Simulation summary

At the DFT-PBEsol level, orthorhombic KGa₂F₇ [Cmmm, No. 65] (remark: doubtful) shows a direction-averaged hole mass m_h (harmonic mean) of 3.613 m₀.

According to DFT-r2SCAN, Tl2HSeBr [P21/m] (-1.2% biaxial strain in the (001) plane) (remark: without LO-TO splitting) has a top zone-centre optical mode of 2343 cm⁻¹.

According to DFT-r2SCAN, monoclinic yttrium(III) selenide [C2/c, No. 15] has an average volume per atom of 28.9 Å³/atom.

At the DFT-HSE06 level, tetragonal ordered Mg₀.₅Cd₀.₅RhN [P4/mmm, No. 123] shows a formation energy from the elements of 0.10 eV/atom.